DFT results

LiY2RuO6 (space group C2/m), at 5 GPa by PBEsol+DMFT → largest lasting moment of a d shell in the paramagnet 2.299 μB, largest instantaneous moment of a d shell 2.621 μB
MgMnF6 (space group Fm-3m), +−+− spin arrangement by HSE06 hybrid DFT (remark: doubtful: the k-mesh, or the interpolation on it, may be too coarse) → energy relative to the parallel start -3.290 meV per Mn atom
TiPt2Ni (space group I4/mmm) by r2SCAN meta-GGA → formation energy -0.80 eV/atom
NbTe3 (space group Cmcm) by BEEF-vdW → computed band gap 0.00 eV